{"compound": "monoclinic ZrO2", "system": "N-La pair (N_O–La_Zr), charge -1, spin 1/2, on the O site with 4 Zr at a mean 2.21 Å, about C1 symmetry, nucleus: Zr with 6 O at 2.06 to 2.26 Å and 1 N at 2.28 Å, 2.28 Å from the atom with the most spin", "method": "DD-PBE0 on HSE06 geometries", "remark": "this charge is never the stable one; the isotropic part lacks core polarization", "Zr-91 spin-dipolar hyperfine constant A_dip (A∥ = A_iso + 2A_dip) [MHz]": 0.73}
{"compound": "HfZrO4", "space_group": "Pc", "system": "La on Hf's site next to Si on Hf's site, polar orthorhombic phase, Hf and Zr in alternate (001) planes, charge 0, spin 1/2, about C1 symmetry, nucleus: Zr with 7 O at 2.05 to 2.26 Å, 2.26 Å from the atom with the most spin", "method": "PBEsol on HSE06 geometries", "remark": "a lower, rearranged state exists; the isotropic part lacks core polarization", "Zr-91 spin-dipolar hyperfine constant A_dip (A∥ = A_iso + 2A_dip) [MHz]": 0.35}